We ran DFT (r2SCAN) on Ca8PdAu2 in C2/m and found that its Im ε_inter at ħω = 0.5 eV is 73, its Im ε_inter at ħω = 0.75 eV is 48, its Im ε_inter at ħω = 1 eV is 29, its Im ε_inter at ħω = 1.25 eV is 20, its Im ε_inter at ħω = 1.5 eV is 15 and its Im ε_inter at ħω = 2 eV is 7.0.
We ran DFT (r2SCAN) on BiScS2 in R-3m and found that its Im ε_inter at ħω = 3 eV is 11 and its Im ε_inter at ħω = 5 eV is 6.6.
When Er3Pt2Ga9 in Immm is calculated with DFT (r2SCAN), the Im ε_inter at ħω = 0.5 eV is 34, the Im ε_inter at ħω = 0.75 eV is 28, the Im ε_inter at ħω = 1 eV is 32, the Im ε_inter at ħω = 1.25 eV is 32, the Im ε_inter at ħω = 1.5 eV is 28 and the Im ε_inter at ħω = 2 eV is 25.
When MgAu4Zn2Al in R-3m is calculated with DFT (r2SCAN), the Im ε_inter at ħω = 3 eV is 5.9 and the Im ε_inter at ħω = 5 eV is 2.9.
When ScCoRuIn in F-43m is calculated with DFT (r2SCAN), the Im ε_inter at ħω = 3 eV is 13 and the Im ε_inter at ħω = 5 eV is 7.7.
We ran DFT (r2SCAN) on TaNb5Ru2 in I4/mmm and found that its Im ε_inter at ħω = 0.5 eV is 79, its Im ε_inter at ħω = 0.75 eV is 68, its Im ε_inter at ħω = 1 eV is 52, its Im ε_inter at ħω = 1.25 eV is 45, its Im ε_inter at ħω = 1.5 eV is 50 and its Im ε_inter at ħω = 2 eV is 45.
When Cs2YZn3F12 in R-3m is calculated with DFT (r2SCAN), the Im ε_inter at ħω = 0.5 eV is 11, the Im ε_inter at ħω = 0.75 eV is 1.4, the Im ε_inter at ħω = 1 eV is 0.26, the Im ε_inter at ħω = 1.25 eV is 0.18, the Im ε_inter at ħω = 1.5 eV is 0.18 and the Im ε_inter at ħω = 2 eV is 0.43.
We ran DFT (r2SCAN) on CaLaPt4 in F-43m and found that its Im ε_inter at ħω = 3 eV is 16 and its Im ε_inter at ħω = 5 eV is 8.3.
We ran DFT (r2SCAN) on Y2Pt9Al16 in Immm and found that its Im ε_inter at ħω = 3 eV is 13 and its Im ε_inter at ħω = 5 eV is 7.8.
When Pt3Bi4 in C2/m is calculated with r2SCAN+rVV10, the Im ε_inter at ħω = 3 eV is 12 and the Im ε_inter at ħω = 5 eV is 6.8.
We ran r2SCAN+rVV10 on Bi2InTe4 in R-3m and found that its Im ε_inter at ħω = 3 eV is 28 and its Im ε_inter at ħω = 5 eV is 2.7.
When MgRhAuIn in P4mm is calculated with DFT (r2SCAN), the Im ε_inter at ħω = 0.5 eV is 70, the Im ε_inter at ħω = 0.75 eV is 59, the Im ε_inter at ħω = 1 eV is 34, the Im ε_inter at ħω = 1.25 eV is 22, the Im ε_inter at ħω = 1.5 eV is 18 and the Im ε_inter at ħω = 2 eV is 10.
When Sc2NiRh in P4/mmm is calculated with DFT (r2SCAN), the Im ε_inter at ħω = 0.5 eV is 56, the Im ε_inter at ħω = 0.75 eV is 35, the Im ε_inter at ħω = 1 eV is 20, the Im ε_inter at ħω = 1.25 eV is 12, the Im ε_inter at ħω = 1.5 eV is 10 and the Im ε_inter at ħω = 2 eV is 7.9.
We ran DFT (r2SCAN) on Ca2Pt2Zn in C2/c and found that its Im ε_inter at ħω = 0.5 eV is 60, its Im ε_inter at ħω = 0.75 eV is 47, its Im ε_inter at ħω = 1 eV is 30, its Im ε_inter at ħω = 1.25 eV is 19, its Im ε_inter at ħω = 1.5 eV is 15 and its Im ε_inter at ħω = 2 eV is 12.
When HfNi2Pd in P4/mmm is calculated with DFT (r2SCAN), the Im ε_inter at ħω = 0.5 eV is 0.85, the Im ε_inter at ħω = 0.75 eV is 4.4, the Im ε_inter at ħω = 1 eV is 11, the Im ε_inter at ħω = 1.25 eV is 17, the Im ε_inter at ħω = 1.5 eV is 31 and the Im ε_inter at ħω = 2 eV is 43.
When LaY2Ni4Al2 in C2/m is calculated with DFT (r2SCAN), the Im ε_inter at ħω = 0.5 eV is 80, the Im ε_inter at ħω = 0.75 eV is 46, the Im ε_inter at ħω = 1 eV is 33, the Im ε_inter at ħω = 1.25 eV is 28, the Im ε_inter at ħω = 1.5 eV is 22 and the Im ε_inter at ħω = 2 eV is 17.
When CaMg2Au4Zn in R-3m is calculated with DFT (r2SCAN), the Im ε_inter at ħω = 0.5 eV is 64, the Im ε_inter at ħω = 0.75 eV is 48, the Im ε_inter at ħω = 1 eV is 45, the Im ε_inter at ħω = 1.25 eV is 42, the Im ε_inter at ħω = 1.5 eV is 29 and the Im ε_inter at ħω = 2 eV is 16.
We ran DFT (r2SCAN) on Ba2PdGe2 in C2/m and found that its Im ε_inter at ħω = 3 eV is 8.7 and its Im ε_inter at ħω = 5 eV is 5.4.
We ran DFT (r2SCAN) on TaCoRuGa in F-43m and found that its Im ε_inter at ħω = 3 eV is 21 and its Im ε_inter at ħω = 5 eV is 12.
When SrIn5Ga2 in Immm is calculated with DFT (r2SCAN), the Im ε_inter at ħω = 0.5 eV is 85, the Im ε_inter at ħω = 0.75 eV is 65, the Im ε_inter at ħω = 1 eV is 58, the Im ε_inter at ħω = 1.25 eV is 46, the Im ε_inter at ħω = 1.5 eV is 46 and the Im ε_inter at ħω = 2 eV is 34.
When Y2Ni2Si3 in Cmcm is calculated with DFT (r2SCAN), the Im ε_inter at ħω = 0.5 eV is 34, the Im ε_inter at ħω = 0.75 eV is 27, the Im ε_inter at ħω = 1 eV is 24, the Im ε_inter at ħω = 1.25 eV is 28, the Im ε_inter at ħω = 1.5 eV is 19 and the Im ε_inter at ħω = 2 eV is 18.
We ran r2SCAN+rVV10 on CoPt3Bi8 in P2/m and found that its Im ε_inter at ħω = 0.5 eV is 41, its Im ε_inter at ħω = 0.75 eV is 41, its Im ε_inter at ħω = 1 eV is 36, its Im ε_inter at ħω = 1.25 eV is 35, its Im ε_inter at ħω = 1.5 eV is 35 and its Im ε_inter at ħω = 2 eV is 32.
When Zr5C4O in Immm is calculated with DFT (r2SCAN), the Im ε_inter at ħω = 3 eV is 10 and the Im ε_inter at ħω = 5 eV is 9.8.
When Pd3InSb2 in Cmcm is calculated with DFT (r2SCAN), the Im ε_inter at ħω = 3 eV is 8.4 and the Im ε_inter at ħω = 5 eV is 6.9.
When UOs3 in Pm-3m is calculated with DFT (r2SCAN), the Im ε_inter at ħω = 3 eV is 46 and the Im ε_inter at ħω = 5 eV is 12.
When Hf2ZrPtAu2Al3 in Amm2 is calculated with DFT (r2SCAN), the Im ε_inter at ħω = 3 eV is 16 and the Im ε_inter at ħω = 5 eV is 9.9.
When hexagonal BaVSe3 is calculated with DFT (r2SCAN), the Im ε_inter at ħω = 0.5 eV is 24, the Im ε_inter at ħω = 0.75 eV is 9.5, the Im ε_inter at ħω = 1 eV is 10, the Im ε_inter at ħω = 1.25 eV is 4.2, the Im ε_inter at ħω = 1.5 eV is 2.6 and the Im ε_inter at ħω = 2 eV is 3.5.
When DyPtGe2 in Immm is calculated with DFT (r2SCAN), the Im ε_inter at ħω = 3 eV is 15 and the Im ε_inter at ħω = 5 eV is 10.
We ran DFT (r2SCAN) on Ti6Sn5 in P63/mmc and found that its Im ε_inter at ħω = 3 eV is 15 and its Im ε_inter at ħω = 5 eV is 14.
When Ag4Sn2Te5 in R-3m is calculated with r2SCAN+rVV10, the Im ε_inter at ħω = 0.5 eV is 36, the Im ε_inter at ħω = 0.75 eV is 22, the Im ε_inter at ħω = 1 eV is 13, the Im ε_inter at ħω = 1.25 eV is 10, the Im ε_inter at ħω = 1.5 eV is 9.5 and the Im ε_inter at ħω = 2 eV is 19.
When Sc4AuSbO in Cmcm is calculated with DFT (r2SCAN), the Im ε_inter at ħω = 3 eV is 9.3 and the Im ε_inter at ħω = 5 eV is 6.2.
We ran DFT (r2SCAN) on Fe5IrSi2 in P-4m2 and found that its Im ε_inter at ħω = 0.5 eV is 57, its Im ε_inter at ħω = 0.75 eV is 23, its Im ε_inter at ħω = 1 eV is 19, its Im ε_inter at ħω = 1.25 eV is 20, its Im ε_inter at ħω = 1.5 eV is 20 and its Im ε_inter at ħω = 2 eV is 25.